Calculated properties

## NH2NH on O/Mo(110) at an O precoverage of 10.7 atoms/nm², 1.12 nm² cell
rev-vdW-DF2 results
remark: the layer has a lower arrangement that the search missed
d_min(N–Mo), adsorbate N to surface Mo: 2.11 Å
adsorbate N–H bond length: 1.03 Å
N-N bond length of the adsorbed species: 1.44 Å